formula	space group	system	functional	remark	result
α-quartz SiO2	P3221	P on Si's site next to a vacancy of Si, charge -3, C1 symmetry, local vibrational mode: the highest of 2 found about its light atoms, mainly a stretch of O-P	RPBE at r2SCAN's lattice	its lab check passed, but had no case like this; further local modes may be missing	harmonic frequency ω 1303 cm-1
hydroxylated m-HfO2(001) surface at a bridging OH coverage of 7.6 nm⁻²	-	band of the bend of OH bonded to two Hf (mixed with the skeletal bend at OH bonded to two Hf; antisymmetric Hf-O stretch of OH bonded to two Hf; the 5th highest in wavenumber of 5 such; one mode per cell) at the reacting site after the step O-H* + HfCl4 → O-HfCl3* + HCl, 1.1 nm² cell	GGA-PBEsol	such values missed their lab check in r2SCAN+rVV10; the product may have lower forms; less sure, as it couples to atoms that were held	harmonic frequency ω 513 cm-1
Si(100)-(2×1), with one H on each dimer atom	-	band of the bend of SiH bonded to Ru and three Si (the higher in wavenumber of 2 such; one mode per cell) at the reacting site after the step Si-H* + RuCp2 → Si-Ru(C5H5)* + CpH, 1.2 nm² cell	rev-vdW-DF2	the product may have lower forms	harmonic frequency ω 733 cm-1
Ru(0001) (clean)	-	band of the umbrella of CH3 bonded to O (one mode per cell) at the reacting site before the step OMe* + H* → MeOH (earlier: MeOH dissociates at a bond to H), 1.0 nm² cell	r2SCAN+rVV10	such values missed their lab check in r2SCAN+rVV10	harmonic frequency ω 1441 cm-1; harmonic wavenumber after deuteration (H → D) 1086 cm-1
β-Si3N4(0001) with 6.0 NH2 and 6.0 NH per nm²	-	band of the antisymmetric Si-H stretch of SiH2 bonded to I and N (one mode per cell) at the reacting site after the step N-H* + SiH2I2 → N-SiH2I* + HI, 1.5 nm² cell	GGA-PBEsol	such values missed their lab check in r2SCAN+rVV10; the product may have lower forms	harmonic frequency ω 2165 cm-1
hydroxylated α-Al2O3(0001), with 15.3 bridging OH per nm²	-	loss peak (mostly the O-H stretch of OH bonded to two Al) in the infrared difference spectrum (after less before, reacting groups only, field normal to the surface, 20 cm-1 line width) of the step O-H* + O-MoF5* → (O)2MoF4* + HF (earlier: MoF6 binds at O-H and loses F as HF), 1.4 nm² cell	r2SCAN+rVV10	such values missed their lab check in r2SCAN+rVV10; the product may have lower forms	harmonic frequency ω 3858 cm-1
monoclinic gallium sesquioxide	-	N-vacancy pair (N_O–V_Ga), charge +3, at a 4-fold site of Ga and a 3-fold site of O, C1 but nearly Cs symmetry, local vibrational mode: the highest of 3	PBEsol at r2SCAN's lattice	its lab check passed, but had no case like this; the defect's name may not fit its relaxed structure	harmonic frequency ω 1054 cm-1
gaseous OsO2F	-	name: fluorodioxoosmium	ωB97X-D3(BJ)	-	harm. freq. (mode 1/6, ascending) 180 cm-1; harm. freq. (mode 2/6, ascending) 194 cm-1; harm. freq. (mode 3/6, ascending) 312 cm-1; harm. freq. (mode 4/6, ascending) 701 cm-1; harm. freq. (mode 5/6, ascending) 1004 cm-1; harm. freq. (mode 6/6, ascending) 1115 cm-1
AlN(10-10) slab with a single H adsorbed on every top-layer N and a single NH2 on every top-layer Al	-	band of the antisymmetric Al-N stretch of NH bonded to three Al (mixed with the skeletal bend at NH bonded to three Al; one mode per cell) at the reacting site after the step N-H* + Hf(NEtMe)4 → N-Hf(NEtMe)3* + HNEtMe, 0.9 nm² cell	rev-vdW-DF2	the product may have lower forms	harmonic frequency ω 669 cm-1
clean Si0.5Ge0.5(001)-2×1	-	band of the Si-Si stretch of SiH bonded to two Cl and Si (mixed with the motion of the slab's own bonds; symmetric Si-Cl stretch of Cl bonded to Si; one mode per cell) at the reacting site after the step SiH2Cl2(g) → SiHCl2* + H* (at the two atoms of one dimer (bare Si and bare Si)), 2.5 nm² cell	GGA-PBEsol	the product may have lower forms	harmonic frequency ω 436 cm-1
gaseous Se(NH2)	-	name: amidoselenium	ωB97X-D3(BJ)	-	harm. freq. (mode 1/6, ascending) 144 cm-1; harm. freq. (mode 2/6, ascending) 806 cm-1; harm. freq. (mode 3/6, ascending) 950 cm-1; harm. freq. (mode 4/6, ascending) 1590 cm-1; harm. freq. (mode 5/6, ascending) 3610 cm-1; harm. freq. (mode 6/6, ascending) 3735 cm-1